LiNbO2 [P63/mmc], (0001) surface | r2SCAN (remark: may be polar) | surface formation energy 2.28 J m⁻²
HgCs₂SiTe₄ [I-42m, no. 121], (110) slab, alternative slab cut | r2SCAN+rVV10 (remark: may be polar) | surface formation energy 0.51 J m⁻²
CdTl₂SiTe₄ [I-42m, no. 121], (110) slab | r2SCAN | surface formation energy 0.15 J m⁻²
Bi₃BaO₄SeI [C2/m, no. 12], (10-1) slab | r2SCAN | surface formation energy 0.30 J m⁻²
TiAlSbO₆ [P4₂nm, no. 102], (100) slab | r2SCAN+U | surface formation energy 1.32 J m⁻²
SnTe₄ [R-3m, no. 166], (01-18) slab | r2SCAN+rVV10 | surface formation energy 0.32 J m⁻²
nickel gallium sulfide [P-3m1, no. 164], (0001) slab | r2SCAN+rVV10 | surface formation energy 0.13 J m⁻²
TcZr₈ [C2/m, no. 12], (310) slab | r2SCAN | surface formation energy 1.73 J m⁻²
IrCoFe₂ [Fm-3m, no. 225], (211) slab | r2SCAN | surface formation energy 2.62 J m⁻²
ScAu₂LuSe₂S₂ [Pmc2₁, no. 26], (111) slab | r2SCAN | surface formation energy 0.57 J m⁻²
Ca5Ge2N6 [C2/m], (131) surface | r2SCAN | surface formation energy 1.05 J m⁻²
Os₃Tc₂C [P-6m2, no. 187], (10-10) slab | r2SCAN | surface formation energy 3.49 J m⁻²
SnHfO₄ [Cmmm, no. 65], (010) slab | r2SCAN | surface formation energy 1.22 J m⁻²
HgK [P-1, no. 2], (010) slab | r2SCAN | surface formation energy 0.20 J m⁻²
Ga₇InN₈ [Cm, no. 8], (023) slab | r2SCAN | surface formation energy 1.81 J m⁻²
CaSe₂ [Pa-3, no. 205], (201) slab | r2SCAN | surface formation energy 0.53 J m⁻²
Ti₃O₄F [Cmcm, no. 63], (001) slab | PBEsol | surface formation energy 0.51 J m⁻²
AlAuMg [P4/nmm, no. 129], (001) slab | r2SCAN | surface formation energy 0.79 J m⁻²
antifluorite Be₂Si, (111) slab | r2SCAN | surface formation energy 0.62 J m⁻²
Be₂NiCo [Pmc2₁, no. 26], (110) slab | r2SCAN | surface formation energy 2.48 J m⁻²
Pd₆TeO₈ [Fm-3m, no. 225], (311) slab | r2SCAN+rVV10 | surface formation energy 1.19 J m⁻²
AlHF₂ [C2/c, no. 15], (10-1) slab | r2SCAN | surface formation energy 0.47 J m⁻²
In₅F₁₂ [Im-3, no. 204], (310) slab | r2SCAN+rVV10 | surface formation energy 0.31 J m⁻²
CaZnAlSbO6 [P42/n], (112) surface | r2SCAN (remark: may be polar) | surface formation energy 1.69 J m⁻²
fluorite-type lead fluoride, (110) slab | r2SCAN+rVV10 | surface formation energy 0.42 J m⁻²
MoTi₂C₂O [P6₃/mmc, no. 194], (10-10) slab | PBEsol | surface formation energy 2.07 J m⁻²
Zr3PtAl2N [Fd-3m], (100) surface | PBEsol | surface formation energy 2.35 J m⁻²
GaIn₁₅Zn₄O₄N₁₆ [P1, no. 1], (110) slab | r2SCAN+rVV10 | surface formation energy 1.48 J m⁻²
Ir₄OsNiTa₃Y₃Sb₆ [Pmm2, no. 25], (130) slab, NM calculation | r2SCAN | surface formation energy 1.74 J m⁻²
Cu2Al2Te3Se [C2], (11-1) surface | r2SCAN+rVV10 | surface formation energy 0.53 J m⁻²
CdZr₃O [Pm-3m, no. 221], (100) slab | r2SCAN | surface formation energy 1.45 J m⁻²
Li2MgCd4SiTe8 [I-4m2], (001) surface | r2SCAN+rVV10 | surface formation energy 0.40 J m⁻²